First-principles data

r²SCAN run on B2 CuPd (space group Pm-3m), Si_Cu center, 1 in 16 finished: unit-cell edge length a = 2.977 angstrom, average bond length at the dopant site (8 nearest neighbors) = 2.495 angstrom, per-atom volume change ΔV/V_0 = -0.224 %
r²SCAN run on TiIrCoAl (space group F-43m), Pt substituting for Ir, 1 in 8 finished: unit-cell edge length a = 6.002 angstrom, average bond length at the dopant site (8 nearest neighbors) = 2.621 angstrom, per-atom volume change ΔV/V_0 = 0.517 %